W on the Si site at the (103)[010] symmetric tilt grain boundary in C11b WSi2 (one antisite atom per 1.00 nm²) was studied in RPBE (remark: not checked against measurements), where its min E_seg vs. substitutional solute in bulk WSi2 (E_seg < 0: segregation favored) equals -1.70 eV.
Within r²SCAN, Ti substituting for Si at the tetragonal WSi2(110)/N-terminated TiN(111) coincidence interface (substitutional at the Si site under greatest compression, 0.71 nm² per solute, 4:9 supercell matching, rotation 0.2°, in-plane strain in TiN of 1.2% and 0.4%) (remark: not checked against measurements; an idealized interface, with no sites tried inside the TiN) is found to have a solute binding energy relative to a substitutional site in bulk WSi2, negative if bound of -2.56 eV.